Task: estimate the HISS result for Ga-site Os in Ga1 P1 (overall spin moment 2 μB when the defect charge is -1, 3 μB when it is -2) (remark: the spin is unsure).
Answer: ΔQ (-1/-2) 1.87 amu^½ Å and largest atomic displacement between the -1 and -2 charge states 0.10 Å

Task: estimate the RPBE//rev-vdW-DF2 result for the reaction Si2Cl6* → SiCl2SiCl3* + Cl* on Ni/Si-terminated NiSi(111) precovered with 1.9 acac per nm² (1.54 nm² cell, acac: acetylacetonate) (remark: the clean surface's cell may differ in width).
Answer: TS energy shift, covered minus clean surface, gas-referenced 0.55 eV